First-principles data

crystal & symmetry & system & theory & remark & net spin on the atom (in its Voronoi cell) [electrons] & net s spin on the atom (in its PAW sphere) [electrons] & net d spin on the atom (in its PAW sphere) [electrons] & net f spin on the atom (in its PAW sphere) [electrons] \\
\hline
HfO2 & Pca21 & Ta on Hf's site next to interstitial H, charge -3, spin 1/2, about C1 symmetry, nucleus: Ta with 1 H at 1.79 Å and 6 O at 2.11 to 2.35 Å, part of the defect and with the most spin & hybrid DFT (HSE06) & the electron may be partly the host's own & 0.660 & 0.108 & 0.636 & 0.001 \\